When Pt3YB2 (P6/mmm) (at the lattice parameters of YRu3B2) is calculated with HSE12s, the calculated bandgap energy is 0.00 eV.

We ran GW (G0W0 from HSE06) on Ti2ZrBa3O9 (Cmmm) (at 6 GPa) and found that its calculated bandgap energy is 3.98 eV.

When Ga5MgPt4 (Cm) (-1% axial strain in the [001] direction) is calculated with HSE06, the calculated bandgap energy is 0.00 eV.

When KSbI4 (C2/m) is calculated with GW (G0W0 from HSE06), the calculated bandgap energy is 2.86 eV.

When Au3Ba6Sb2As (C2/m) (Immm atomic arrangement) is calculated with AK13, the calculated bandgap energy is 1.38 eV.

We ran HLE17 on Ga7As4Sb3 (R3) (at the lattice parameters of In7As4Sb3) and found that its calculated bandgap energy is 0.00 eV.

We ran GFN1-xTB (tight binding) on W2S3Se (R3m) and found that its calculated bandgap energy is 1.46 eV.

When chalcopyrite SnCdP2 (I-42d) is calculated with HSE06, the calculated bandgap energy is 1.18 eV. When it is measured, the band gap is 1.23 eV (77 K, direct, A transition, photoluminescence).

When corundum-type Ta2Mg4O9 (P-3c1) (+1% isotropic strain within the (11-20) plane) is calculated with HSEsol, the calculated bandgap energy is 5.84 eV.

We ran HSE06 on Ni8MoV (P4/m) (+0.8% axial strain in the [100] direction) and found that its calculated bandgap energy is 0.00 eV.

We ran MS-B86bl on VCsCl6 (R-3m) and found that its calculated bandgap energy is 1.24 eV.

When C4H12CuN2O4 (P21/c) is calculated with GW (G0W0 from r2SCAN), the calculated bandgap energy is 5.05 eV.